Within HSE06 hybrid DFT, an unsaturated bond on a Si atom bonded to three C atoms, close to the interface of SiO2 on 4H-SiC(11-20) (site 0.8 Å into 4H-SiC from slab interface 1) (remark: one site in one model; this method failed its lab check) is found to have a trap energy ET − EV for the +1/0 transition, with EV of 4H-SiC of 1.57 eV, a +1/0 transition level below the CBM of 4H-SiC of 1.56 eV, an ε(+1/0) − E_VBM, a-SiO2 of 3.98 eV, an energy from the +1/0 transition level up to the amorphous SiO2 CBM of 3.49 eV, a trap energy ET − EV for the 0/-1 transition, with EV of 4H-SiC of 2.82 eV and a 0/-1 transition level below the CBM of 4H-SiC of 0.31 eV.